DFT results

| Formula | Symmetry | System | Theory | Remark | Result | observed |
|---|---|---|---|---|---|---|
| Hf3N | R-3c | - | HSE12s | - | density of states within about 0.2 eV of the Fermi level 0.520 states/eV per atom | - |
| Ru2NiCu | P4/mmm | - | vdW-DF3-opt2 | - | density of states within about 0.2 eV of the Fermi level 1.150 states/eV per atom; mean Fermi velocity 3.240 10⁵ m/s | - |
| Ni7PdCu4Sn4 | Pmmm | - | HSE06 hybrid DFT | - | volume 13 Å³ per atom | - |
| ZrNbAlC | P-3m1 | (11-20) surface, 8.0 Å film | r2SCAN meta-GGA | - | surface energy 2.3 J/m² | - |
| CaSnAs2O8 | C2/m | neutral calcium-site vacancy, 48-atom cell | HISS | - | calculated gap between filled and empty levels 3.173 eV; net spin moment of the cell 2 μB; largest spin moment on one atom 0.778 μB | - |
| In5GaAlP7 | R3m | neutral phosphorus-site vacancy (site 7 of 7), 42-atom cell | PBEsol+D3(BJ) | doubtful: the moment doesn't fit the electron count, so bands are partly filled on this k-mesh | net spin moment of the cell 0.773 μB; largest spin moment on one atom 0.100 μB | - |
| Zr2CoNi | P21/m | (010) surface, 8.0 Å film | r2SCAN meta-GGA | - | density of states within about 0.2 eV of the Fermi level 0.812 states/eV per atom | - |
| MgPtCuIn | F-43m | - | SevenNet-0 (machine-learned potential) | - | energy of formation -0.4 eV per atom | - |
| Hf2Zn2Ga | Cmmm | - | SCAN+rVV10 | - | calculated band gap 0.0 eV | - |
| UReO6 | P4/mmm | - | PBEsol+U | - | calculated band gap 0.0 eV | - |
| permingeatite (Cu3SbSe4) | - | antimony-site iridium, 1 in 4 | DFT (PBEsol) | - | density of states within about 0.4 eV of the Fermi level 0.402 states/eV per atom | - |
| BaSrZnP2 | Cmc21 | (100) surface, 4.2 Å film | HSE06 hybrid DFT | - | calculated smallest direct gap 1.490 eV | - |
| BaMgAu | P-62m | (10-10) surface, 14.0 Å film | r2SCAN meta-GGA | - | work function 2.2 eV | - |
| BaY2NiO5 | Immm | (100) surface, 5.6 Å film | HISS | not the ground state | electron affinity 1.6 eV | - |
| Li6CoO4 | P42/nmc | S substituting for O, 1 in 16 | PBEsol+DMFT | - | largest lasting moment of a d shell in the paramagnet 2.858 μB; largest instantaneous moment of a d shell 2.883 μB | - |
| NbMoCr2C2 | P4mm | - | HISS | - | calculated band gap 0.0 eV | - |
| MgZnS2 | Pnma | (010) surface, 7.3 Å film | r2SCAN+D3(BJ)-ATM | doubtful: it includes the strain energy of another functional's geometry | surface energy 0.6 J/m² | - |
| AuInCr4S8 | F-43m | neutral antisite indium on the chromium sublattice, 28-atom cell | HISS | - | calculated widest gap near the Fermi level 1.363 eV; calculated gap between filled and empty levels 1.363 eV; net spin moment of the cell 21 μB; largest spin moment on one atom 3.008 μB | - |
| Sc4CN | P2/m | neutral nitrogen-site vacancy, 24-atom cell | r2SCAN meta-GGA | - | mean outward shift of the defect site's first shell of neighbours 0.092 Å; largest shift of a host atom 0.106 Å | - |
| RhIn4 | P4/mmm | (001) surface, 12.0 Å film | r2SCAN+rVV10 | doubtful | density of states within about 0.2 eV of the Fermi level 0.441 states/eV per atom | - |
| ScTa4Fe5 | P4/mmm | (110) surface, 8.6 Å film | HISS | - | calculated band gap 0.0 eV | - |
| red copper oxide | P43212 | - | r2SCAN meta-GGA | - | energy of formation -0.3 eV per atom | Cu2O (cubic, Pn-3m): formation enthalpy -168.6 kJ/mol |
| ZnGa2PoTe3 | Cm | - | DFT-LDA | doubtful: the gap is so narrow that the bands may be inverted | hole mass (harmonic mean over directions) 0.224 m_e | - |
| Ti2RuAu | P4/mmm | - | BEEF-vdW | - | density of states within about 0.2 eV of the Fermi level 1.035 states/eV per atom; mean Fermi velocity 2.977 10⁵ m/s | - |
| Cu2ZnGeTe4 | I-4 | germanium-site manganese, 1 in 4 | r2SCAN meta-GGA | - | lattice constant a 6.021 Å; lattice constant c 11.99 Å; mean distance from the doped site to its 4 nearest neighbours 2.665 Å; change in volume per atom -0.116 % | - |
| WSeTe | C2/m | atomically thin sheet, 2 layers | HSE06+D3(BJ) | - | density of states within about 0.2 eV of the Fermi level 0.181 states/eV per atom | - |
| Y6N5F | C2/m | (010) surface, 15.5 Å film | optPBE-vdW | - | density of states within about 0.2 eV of the Fermi level 0.239 states/eV per atom | - |
| TiTaPt2Al4 | Pmm2 | neutral titanium-site vacancy, 32-atom cell | vdW-DF2 | - | density of states within about 0.4 eV of the Fermi level 0.617 states/eV per atom | - |
| Tl2RuCl2Br4 | C2/m | (001) surface, 17.5 Å film | r2SCAN meta-GGA | - | largest spin moment on one atom 1.415 μB | - |
| Ag5PdAl | P1 | - | SevenNet-0 (machine-learned potential) | - | bulk modulus 99 GPa | - |
| Zr3Ti2S10 | C2/m | - | rVV10 | - | lattice constant a 13.18 Å; lattice constant b 3.610 Å; lattice constant c 13.74 Å; density 3.511 g/cm³; mean distance to the nearest neighbour 2.501 Å; β of the conventional cell 93.34 ° | - |
| PoGa2Se4 | I4/m | (101) surface, 9.7 Å film | r2SCAN meta-GGA | - | calculated smallest direct gap 1.712 eV | - |